Computed values

Within PBEsol, BaCaTi2O6 (space group I-42m) is found to have an E_form of -3.20 eV atom⁻¹. Pt6CoHf (space group P4/mmm, #123) was studied in r²SCAN (remark: doubtful: it includes the strain energy of another functional's geometry), where its E_form equals -0.62 eV atom⁻¹. Within PBE, AlCu2ScO4 (space group P2/m, #10) is found to have an E_form of -2.18 eV atom⁻¹. Within PBE+U, Bi2Cr4O9F2 (space group C2/m, #12) is found to have an E_form of -2.07 eV atom⁻¹.